Within PBEsol on HSE06 geometries, the complex formed by F incorporated on the O sublattice and a vacant Al site in α-alumina (No. 167) (charge -1, spin 1/2, about C1 symmetry, nucleus: Al with 6 O at 1.82 to 2.01 Å, 1.87 Å from the atom with the most spin) is found to have an aluminum-27 nuclear quadrupole coupling eQV_zz/h of -2.06 MHz and a net spin within the atom's Voronoi cell of -0.003 electrons.
A vacant Al site in wurtzite aluminum nitride (No. 186) (charge 0, spin 3/2, about C3v symmetry, nucleus: Al with 4 N at 1.86 to 1.91 Å, 3.13 Å from the atom with the most spin, mean of 3 alike) was studied in PBEsol on HSE06 geometries, where its aluminum-27 nuclear quadrupole coupling eQV_zz/h equals 4.13 MHz and its net spin within the atom's Voronoi cell equals 0.002 electrons.